According to r2SCAN, Au4 Ga1 In2 Sr2 (space group I4/mmm) has an imaginary part of the dielectric constant due to interband transitions at 3 eV of 10 and an imaginary part of the dielectric constant due to interband transitions at 5 eV of 4.2.
According to r²SCAN+rVV10, C5H6N6S4 (space group P-1) has a nearest-neighbour bond length d(H–N) of 1.01 Å, a nearest-neighbour bond length d(C–H) of 1.09 Å, a nearest-neighbour bond length d(C–N) of 1.30 Å and a nearest-neighbour bond length d(C–S) of 1.74 Å.
At the r2SCAN level, As2 Bi3 O10 (space group P-1) shows a 4p-projected electron count per As site in the occupied bands of 1.2, a VBM-referenced center of mass of the occupied As 4p partial DOS of -4.77 eV, a 2p-projected electron count per O site in the occupied bands of 4.9 and a VBM-referenced center of mass of the occupied O 2p partial DOS of -2.50 eV.
At the r²SCAN+rVV10 level, S3 Si1 Te3 Y8 (space group R-3m) shows a nearest-neighbour bond length d(Y–S) of 2.73 Å, a nearest-neighbour bond length d(Y–Si) of 2.81 Å and a nearest-neighbour bond length d(Y–Te) of 3.07 Å.
At the r2SCAN level, Ag2NiRhO4 (space group P2/m) shows an average nickel spin moment with its induced spin polarisation included of 1.39 μB and an average rhodium spin moment with its induced spin polarisation included of 0.40 μB.
At the r2SCAN level, Ru4 Ta1 V3 (space group R-3m) shows a volume per atom of 14.1 A^3/atom.
At the r2SCAN level, VMo2Cr (space group F-43m) shows a free-carrier plasma frequency of 5.65 eV, an rms electron group velocity at E_F of 5.97 ×10⁵ m/s, a ρ·λ of 9.88 ×10⁻¹⁶ Ω m² and a degree of transport spin polarisation of -39 %.
According to r2SCAN, Y3Ru2Al9 (space group Immm) has a stiffness coefficient c11 of 216 GPa, a stiffness coefficient c12 of 68.8 GPa, a stiffness coefficient c13 of 58.3 GPa, a stiffness coefficient c22 of 168 GPa, a stiffness coefficient c23 of 61.9 GPa and a stiffness coefficient c33 of 187 GPa.